At the HSE06@PBE level, the (1 0 0) surface of GaAlS3 (#12) (15.1-Å-thick slab) shows a conduction band minimum below the vacuum level of 4.99 eV.
According to LAK, the (0 0 1) surface of ScAlN2 (#141) (4.2-Å-thick slab) has a conduction band minimum below the vacuum level of 2.38 eV.
At the HSE06@PBE level, the (0 1 0) surface of tantalum(V) oxide (Ta2O5) (#65) (13.1-Å-thick slab) shows a conduction band minimum below the vacuum level of 4.06 eV. In experiments on Ta2O5 (phase not stated), the electron affinity is 3.2 eV.
According to DFT-PBE, the (11-20) surface of GaAlAs2 (#156) (6.1-Å-thick slab) has a conduction band minimum below the vacuum level of 4.44 eV.
At the PBE+D4 level, the (1 1 0) surface of β-cristobalite silicon dioxide (#122) (7.1-Å-thick slab) shows a conduction band minimum below the vacuum level of 4.02 eV. As measured, SiO2 (phase not stated) has an electron affinity of 0.9 eV.
According to PBE+D3, the (11-20) surface of Cd2SeTe (#160) (6.7-Å-thick slab) has a conduction band minimum below the vacuum level of 3.87 eV.
At the HSE06@PBE level, the (0 0 1) surface of alpha-cristobalite germanium oxide (#92) (5.5-Å-thick slab) shows a conduction band minimum below the vacuum level of 5.66 eV.
According to HSE03, a nanosheet of W2MoTe3Se3 (remark: doubtful) has a conduction band minimum below the vacuum level of 3.61 eV.
According to DFT-HSE06, the (010) surface of Ba2Sn (Pnma) (11.1 Å film) has a conduction band minimum below the vacuum level of 2.04 eV.
At the DFT-PBE level, the (0 1 0) surface of ScIn2AlN4 (#8) (3.4-Å-thick slab) shows a conduction band minimum below the vacuum level of 2.98 eV.
At the DFT (LDA) level, a (11-20)-oriented slab of CaMg2Bi2 (~10 Å thick) shows a conduction band minimum below the vacuum level of 3.77 eV.
According to DFT (LDA), the (100) surface of Sc5AlN6 (C2/m) (13.4 Å film) has a conduction band minimum below the vacuum level of 3.71 eV.
According to r2SCAN+D3(BJ), a sheet of Ga2TeSe (P63mc) (1 layer) (remark: doubtful) has a conduction band minimum below the vacuum level of 3.98 eV.
According to RPBE+D3, the (1 1 0) surface of lithium gallium oxide (LiGaO2) (#123) (4.2-Å-thick slab) has a conduction band minimum below the vacuum level of 4.40 eV.
At the DFT-PBE level, the (0 1 0) surface of AuAlAsBr (#9) (22.8-Å-thick slab) shows a conduction band minimum below the vacuum level of 3.58 eV.
At the DFT-PBE level, the (0 1 0) surface of Li2CrO3 (#9) (8.4-Å-thick slab) shows a conduction band minimum below the vacuum level of 4.73 eV.
According to DFT-PBE, the (10-10) surface of 2H-LiNbS2 (#194) (5.8-Å-thick slab) has a conduction band minimum below the vacuum level of 4.34 eV.
At the DFT-HSE06 level, the (1 1 1) surface of cubic barium fluoride (3.6-Å-thick slab) shows a conduction band minimum below the vacuum level of 1.25 eV.
At the DFT-PBE level, the (11-20) surface of ZnSiPAs (#160) (5.8-Å-thick slab) shows a conduction band minimum below the vacuum level of 4.89 eV.
According to DFT-PBEsol, the (11-20) surface of hexagonal lanthanum(III) oxide (7.8-Å-thick slab) has a conduction band minimum below the vacuum level of 1.21 eV. Experimentally, La2O3 (P-3m1) has an electron affinity of 1.9 eV.
According to optB88-vdW, a nanosheet of Sc2Ge2S5 (#164) (2 monolayers) has a conduction band minimum below the vacuum level of 5.11 eV.
At the DFT-PBE level, the (1 0 0) surface of scandium niobate (ScNbO4) (#31) (6.8-Å-thick slab) shows a conduction band minimum below the vacuum level of 3.59 eV.
According to HSE06@PBE, the (0 0 1) surface of HfSnO4 (#13) (10.6-Å-thick slab) has a conduction band minimum below the vacuum level of 3.41 eV.
At the DFT-PBE level, the (0001) surface of hexagonal diamond silicon (12.6 Å thick hydrogen-passivated film) shows a conduction band minimum below the vacuum level of 3.82 eV.